Simulation summary

Formula & Space group & Theory & Remark & Electron band mass [m_0] \\
\hline
AlB$_{2}$PAs$_{2}$ & Imm2, no. 44 & GGA-PBEsol & - & 0.34 \\
Ba3WO6 & R-3 & r²SCAN & - & 1.04 \\
ordered W$_{0.6}$Mo$_{0.4}$S$_{1.2}$Se$_{0.8}$ & Cm, no. 8 & r2SCAN+D3(BJ) & doubtful & 0.64 \\
TlCdCrCl6 & P312 & GGA-PBEsol & - & 1.38 \\
ZnPdLi$_{2}$O$_{4}$ & P2/m, no. 10 & GGA-PBEsol & doubtful: the gap is so narrow that the bands may be inverted & 1.38 \\
Be3HgMg2Te6 & Cm & GGA-PBEsol & doubtful & 0.40 \\
PdLi$_{2}$Br$_{6}$ & P$\bar{3}$1m, no. 162 & vdW-DF2 & doubtful & 2.09 \\
RbNaTlBi & R3m & rev-vdW-DF2 & - & 0.29 \\